DFT results

Formula; Functional; Remark; Result
SiH4 adsorbed on Si-terminated t-MoSi2(112); rev-vdW-DF2; -; "ΔZPE_ads 0.02 eV; net Bader charge of the adsorbate -0.02 e; change in work function due to adsorption of one adsorbate per 1.24 nm² -0.03 eV; highest harmonic vibrational frequency of the adsorbate 2177 cm⁻¹"
HCN adsorbed on Ni(111); rev-vdW-DF2; -; "ΔZPE_ads 0.04 eV; net Bader charge of the adsorbate -0.74 e; change in work function due to adsorption of one adsorbate per 0.85 nm² -0.31 eV; highest harmonic vibrational frequency of the adsorbate 2963 cm⁻¹"
adsorbed CHCOH on Ru(10-11); rev-vdW-DF2; -; "ΔZPE_ads 0.06 eV; net Bader charge of the adsorbate -0.47 e; change in work function due to adsorption of one adsorbate per 0.93 nm² -0.11 eV; highest harmonic vibrational frequency of the adsorbate 3545 cm⁻¹"
adsorbed IrF6 on Ir(111); rev-vdW-DF2; -; "ΔZPE_ads -0.02 eV; net Bader charge of the adsorbate -1.07 e; change in work function due to adsorption of one adsorbate per 1.03 nm² 1.56 eV; highest harmonic vibrational frequency of the adsorbate 646 cm⁻¹"
adsorbed AlF on Rh(211); rev-vdW-DF2; -; "ΔZPE_ads 0.05 eV; net Bader charge of the adsorbate 1.13 e; change in work function due to adsorption of one adsorbate per 1.07 nm² 0.49 eV; highest harmonic vibrational frequency of the adsorbate 795 cm⁻¹"
N2O adsorbed on Co(0001); rev-vdW-DF2; some starts fell apart, so it may be short-lived; "ΔZPE_ads -0.04 eV; net Bader charge of the adsorbate -1.18 e; change in work function due to adsorption of one adsorbate per 0.85 nm² 0.41 eV; highest harmonic vibrational frequency of the adsorbate 1022 cm⁻¹"
SiH3N(CH3)2 adspecies on the Si termination of NiSi2(111); rev-vdW-DF2; -; "ΔZPE_ads 0.06 eV; net Bader charge of the adsorbate -0.05 e; change in work function due to adsorption of one adsorbate per 1.15 nm² -1.08 eV; highest harmonic vibrational frequency of the adsorbate 3028 cm⁻¹"
AlCl3 adsorbed on Mo(110); rev-vdW-DF2; some starts fell apart, so it may be short-lived; "ΔZPE_ads 0.01 eV; net Bader charge of the adsorbate -0.51 e; change in work function due to adsorption of one adsorbate per 1.12 nm² -0.07 eV; highest harmonic vibrational frequency of the adsorbate 453 cm⁻¹"
adsorbed Al(N(CH3)2)Br2 on the mixed Al–Sc-terminated (111) facet of Al3Sc; rev-vdW-DF2; -; "ΔZPE_ads 0.02 eV; net Bader charge of the adsorbate -0.97 e; change in work function due to adsorption of one adsorbate per 1.16 nm² 0.05 eV; highest harmonic vibrational frequency of the adsorbate 3018 cm⁻¹"
CH3CCH adsorbed on Si-terminated CoSi2(111); rev-vdW-DF2; -; "ΔZPE_ads 0.08 eV; net Bader charge of the adsorbate -1.40 e; change in work function due to adsorption of one adsorbate per 1.12 nm² -0.42 eV; highest harmonic vibrational frequency of the adsorbate 2989 cm⁻¹"
TaCp(CO)4 adsorbed on Al-terminated Al3Ta(110); rev-vdW-DF2; -; "ΔZPE_ads -0.07 eV; net Bader charge of the adsorbate -2.01 e; change in work function due to adsorption of one adsorbate per 1.86 nm² -0.33 eV; highest harmonic vibrational frequency of the adsorbate 3156 cm⁻¹"
adsorbed CH3CCH on Cu(111); rev-vdW-DF2; -; "ΔZPE_ads 0.03 eV; net Bader charge of the adsorbate -0.60 e; change in work function due to adsorption of one adsorbate per 0.9 nm² -0.57 eV; highest harmonic vibrational frequency of the adsorbate 3002 cm⁻¹"
Al(CH3CH(CH2)CH3)2(CH2CHCH2) adsorbed on Al/Ir-terminated IrAl(110); rev-vdW-DF2; "a pose with a barely broken bond is lower; some starts fell apart, so it may be short-lived"; "ΔZPE_ads -0.11 eV; net Bader charge of the adsorbate -0.12 e; change in work function due to adsorption of one adsorbate per 1.79 nm² -0.57 eV; highest harmonic vibrational frequency of the adsorbate 3045 cm⁻¹"
Al/Rh-terminated RhAl(110) with adsorbed CH2CHCCH; rev-vdW-DF2; -; "ΔZPE_ads 0.04 eV; net Bader charge of the adsorbate -1.08 e; change in work function due to adsorption of one adsorbate per 1.01 nm² -0.61 eV; highest harmonic vibrational frequency of the adsorbate 3052 cm⁻¹"
SiH3Cl adspecies on the Si termination of Mo3Si(110); rev-vdW-DF2; -; "ΔZPE_ads 0.01 eV; net Bader charge of the adsorbate -0.44 e; change in work function due to adsorption of one adsorbate per 1.35 nm² 0.21 eV; highest harmonic vibrational frequency of the adsorbate 2135 cm⁻¹"
Si2Cl6 adsorbed on Si-terminated IrSi(011) (axes b < a < c); rev-vdW-DF2; -; "ΔZPE_ads 0.02 eV; net Bader charge of the adsorbate -0.05 e; change in work function due to adsorption of one adsorbate per 1.57 nm² -0.16 eV; highest harmonic vibrational frequency of the adsorbate 589 cm⁻¹"